| compound | system | method | remark | stable charge with the Fermi level at the VBM of In0.5Ga0.5As [e] | stable charge with the Fermi level at the CBM of In0.5Ga0.5As [e] |
|---|---|---|---|---|---|
| As dangling bond (backed by one Al, one Ga and one In) with O in place of the As near the interface of Al2O3 on As-terminated In0.5Ga0.5As(001) | bottom As-terminated (001) In0.5Ga0.5As/Al2O3 interface #2, site 0.8 Å into In0.5Ga0.5As | hybrid DFT (HSE06) | one site in one model; shallow levels aren't counted | 0.00 | -2 |